Simulation summary

MnP-type RuAs was studied in r²SCAN+rVV10, where its formation energy equals -0.3 eV atom⁻¹.

Within r2SCAN meta-GGA, AuGaHfO3 (P21/c) is found to have a formation energy of -2.5 eV atom⁻¹.

1T-CoTe2 was studied in r2SCAN meta-GGA, where its formation energy equals -0.2 eV atom⁻¹. Experiment gives CoTe2 (Pnnm) a formation enthalpy of -19.5 kcal/mol, or -0.282 eV/atom (measured at 603-723 K, corrected to 298 K with estimated heat capacity change, emf cell).

Cs3NaLiAl3TiF18 (Cm) was studied in r2SCAN meta-GGA, where its formation energy equals -3.6 eV atom⁻¹.

Within r2SCAN meta-GGA, Ba3SrCu2Se4 (P1) is found to have a formation energy of -1.8 eV atom⁻¹.

PbF2 (I4/mmm) was studied in r2SCAN meta-GGA, where its formation energy equals -2.3 eV atom⁻¹. In experiments on PbF2 (phase not stated), the formation enthalpy is -663 kJ/mol (298 K).

Sn2MoO4 (P21/c) was studied in r²SCAN+rVV10, where its formation energy equals -1.7 eV atom⁻¹.

SrCaAgF5 (Cmcm) was studied in r2SCAN meta-GGA, where its formation energy equals -3.4 eV atom⁻¹.

Within r2SCAN meta-GGA, Ti2Mn3Fe (P6_3/mmc) is found to have a formation energy of -0.1 eV atom⁻¹.

Sc2Fe3Si3 (P2_1/m) was studied in r2SCAN meta-GGA, where its formation energy equals -0.5 eV atom⁻¹.

FeGeS2 (P21/m) was studied in r²SCAN+rVV10, where its formation energy equals -0.3 eV atom⁻¹.

β-CaB4O7 was studied in r2SCAN meta-GGA, where its formation energy equals -2.8 eV atom⁻¹. In the lab, CaB4O7 (P21/c) shows a formation enthalpy of -798.8 kcal/mol (single crystal, 298 K).

Within r2SCAN meta-GGA, Ga7Ge2 (C2/m) is found to have a formation energy of 0.0 eV atom⁻¹.

Within r2SCAN meta-GGA, CaMg2Te3 (Imm2) (no spin) is found to have a formation energy of -1.2 eV atom⁻¹.

Within r²SCAN+rVV10, Ti5Te6 (P-3m1) is found to have a formation energy of -0.8 eV atom⁻¹.

Ag2Nb2S5 (P-3m1) was studied in r²SCAN+rVV10, where its formation energy equals -0.8 eV atom⁻¹.

Within r²SCAN+rVV10, BeSnN2 (Pmc2_1) is found to have a formation energy of -0.5 eV atom⁻¹.

Co3TiS5 (C2/m) was studied in r²SCAN+rVV10, where its formation energy equals -0.8 eV atom⁻¹.

Within r2SCAN meta-GGA, ScNi4S2 (P42/mnm) is found to have a formation energy of -0.7 eV atom⁻¹.

Y2Mn3S3Cl6 (R-3c) was studied in r2SCAN meta-GGA, where its formation energy equals -1.8 eV atom⁻¹.

Within r²SCAN+rVV10, Mo2SiO7 (P1) is found to have a formation energy of -2.4 eV atom⁻¹.

Within r²SCAN+rVV10, YAl3S6 (Cc) is found to have a formation energy of -1.4 eV atom⁻¹.

Cu5V2O9 (P-6m2) was studied in r²SCAN+U, where its formation energy equals -1.3 eV atom⁻¹.

Within r2SCAN meta-GGA, PdHf2O6 (Pca2_1) is found to have a formation energy of -2.7 eV atom⁻¹.